Compound; Symmetry; System; Method; Remark; Result
α-cristobalite SiO2(101) with 4.9 single silanols per nm²; -; "band of the bend of OH bonded to Si (mixed with the Si-O stretch of OH bonded to Si; motion of the slab's own bonds; 2 modes per cell) at the reacting site before the step Ru(chd)(CO)3 → Ru(chd)(CO)2* + CO (chd = 1,3-cyclohexadiene), 1.6 nm² cell"; r²SCAN+rVV10; such values missed their lab check in r2SCAN+rVV10; intensity-weighted harmonic frequency ΣI_iω_i/ΣI_i 982 1/cm
intermediate in the aqueous cleavage of the Si-H bond of SiH(SiH3)2-H (a cluster model of silicon) by HF; -; "6 further explicit waters, etchant at 1 mol/L, associative path; at this point: adduct"; B3LYP-D4/C-PCM; -; "Si(central)–H(leaving) bond length 1.595 angstrom; silicon–fluorine distance in the new bond 1.890 angstrom; ∠(new bond, bond to LG) 179 °"
the aqueous cleavage of the Si-Si bond of Si(SiH3)2F-SiH3 (a cluster model of silicon) by NH2O⁻; -; 3 further explicit waters, etchant at 1 mol/L, associative path; PBE0-D3(BJ)/SMD//B3LYP-D4; "this method missed its lab check; no saddle was found, so a constrained structure stands in for it"; ΔG‡(TS1) vs. separated reactants (Si–O formation, 25 °C) 32.9 kJ mol⁻¹
glassy WO3; -; reaction W-O + H2S → W-SH + H-O of one molecule with one W-O bond, for one representative 1.93 Å W–O bond, attacked W coordinated by 6 O, leaving O by 2 W, W–O–W angle 109°; PBE0-D3(BJ) on r²SCAN+rVV10 geometries; "the same calculation in r2SCAN+rVV10 missed its lab check on reaction energies; a learned potential made the glass; its cells are open ones, with large voids; the search is unsure in glasses with a metal; the attacked bond doesn't fully break"; reaction energy relative to the gas-phase molecule and the pristine glass (negative = exothermic) 0.10 eV
the aqueous cleavage of the Si-N bond of Si(CH2SiH3)(OH)2-NHSiH3 (a cluster model of SiCN) by HF with H3PO4; -; 3 further explicit waters, etchant at 1 mol/L, its parts already together, associative path; ωB97M-V/SMD//B3LYP-D4; "this method missed its lab check; the change with temperature is unreliable; ωB97M-V's Si-N barriers are far below those from measured etch rates"; "free energy of activation ΔG_act (80 °C, max. rise from reactants or any prior minimum) 56.4 kJ mol⁻¹; log10 of the reaction rate per bond in 1/s from the Eyring equation at 80 °C with the preassociated etchant complex at 1 M 4.5; free energy of activation ΔG_act (160 °C, max. rise from reactants or any prior minimum) 74.6 kJ mol⁻¹; log10 of the reaction rate per bond in 1/s from the Eyring equation at 160 °C with the preassociated etchant complex at 1 M 4.0"
monoclinic ZrO2; P21/c; Bi on Zr's site, net spin 0 μB at charge +1 and 1 μB at charge 0; DFT-r2SCAN; one charge is never the lowest (negative U); "mass-weighted structural difference ΔQ = (Σ mi ΔR_i²)^½ between charge states +1 and 0 1.43 amu^½ Å; maximum atomic displacement between charge states +1 and 0 0.13 angstrom"
second transition state in the aqueous cleavage of the Si-F bond of Si(OH)3-F by OH⁻; -; "no further explicit waters, etchant at 1 mol/L, associative path; at this point: Si-F breaks"; B3LYP-D4/C-PCM; -; "Si(central)–F(leaving) bond length 2.333 angstrom; magnitude of the imaginary frequency ν‡ 171 1/cm"
isolated slab of 4 cation layers cleaved from bulk brookite TiO2 parallel to (210); -; indexed with a = 9.2 Å, b = 5.4 Å, c = 5.1 Å, coverage of 4 HF per 73 Å² on each surface; LDA on r²SCAN+rVV10 geometries; not checked against measurements; "surface energy (mean of both faces, relative to the crystal and free HF at 0 K) -0.53 J m⁻²; adsorption energy per HF relative to the bare film (negative if favorable) -1.697 eV"
reaction Ni(CH2CHCH2)(Cp)* → Ni(CH2CHCH)(Cp)* + H* on Ni/Si-terminated NiSi(111) precovered with 7.8 Ni per nm²; -; slab cell with a surface area of 1.16 nm²; RPBE//rev-vdW-DF2; "the barrier may be far too high, as the path may not begin at the reactant's lowest pose; the clean surface was searched harder than the layer; it binds differently on the clean surface"; transition-state energy relative to that on the clean surface, both referenced to the gas phase -1.59 eV
zinc-blende BN; -; C-C pair (CB–CN), most stable configuration of each charge state; DFT-HSE06; not checked against measurements; "relaxation volume in charge state 0 0.2 Å3; strain derivative of the formation energy in charge state 0 under tensile biaxial strain in the (001) plane -7 meV/%; lowest slope of formation energy vs. tensile strain among defect orientations, uniaxial stress along [110], charge 0 -5 meV/%; dE_f/dε for uniaxial stress ∥ [110] (ε > 0 in tension, q = 0, max. over orientations) -3 meV/%"
amorphous indium gallium oxide with an atomic In:Ga ratio of 1:5; -; "O atom (of a hydroxyl; neighbours Ga at 1.88 Å (which has 5 O), Ga at 1.88 Å (4 O); H at 0.971 Å; 0.97 Å from the defect) at interstitial H (charge +1; as a hydroxyl; nearest metals Ga at 2.4 Å, Ga at 2.5 Å, Ga at 2.7 Å, Ga at 2.7 Å and In at 3.5 Å), 1 eV broadening applied, energy calibrant: measured ZnO peak"; r²SCAN with half a core hole; "not checked against measurements; a learned potential made the glass; includes a lasting rearrangement of the glass"; O K-edge peak absorption cross section (single peak) 1.93 Mb
Ti2CN; I41/amd; vacancy-mediated migration of Li, atomically ordered alloy, impurity substituting for titanium and paired with a vacant titanium site; DFT-r2SCAN; "this method missed its lab check; diffusion in real samples may be far faster"; Q with thermal equilibrium vacancies (relative to bulk Ti) 9.48 eV